Computed values

rhombohedral MgHg₂ZnS₄ [R3m, No. 160] by PBEsol -> V/N 23.0 Å3/atom
monoclinic Hf₄Ta₂Nb₂SiGe₃ [C2, No. 5] by PBEsol (remark: doubtful: it relaxed to a cell whose proportions differ from the given one's by over 8%) -> calculated band gap 0.00 eV
cubic MgNbCuNi [F-43m, No. 216] by LDA -> V/N 13.8 Å3/atom
orthorhombic CsCuCdS₂ [Cmme, No. 67], keeping the CsCuCdSe₂ lattice by HSE06 -> calculated Eg^dir 3.134 eV
tetragonal Zn₂PbGeP₄ [I-4, No. 82] by SevenNet-l3i5+D3(BJ) (machine-learned potential) -> V/N 21.8 Å3/atom
rhombohedral InGaAl₂O₆ [R-3, No. 148], uniaxially strained by -0.5% along [0001] by r2SCAN -> average Poisson strain 0.075 %
cubic Sr₂TiGeO₆ [Fm-3m, No. 225] by PBEsol -> low-frequency dielectric constant 38.9
Cu2In [Cmcm], +1.5% biaxial strain in the (001) plane by r2SCAN (remark: without LO-TO splitting) -> highest Γ-point phonon frequency 223 cm⁻¹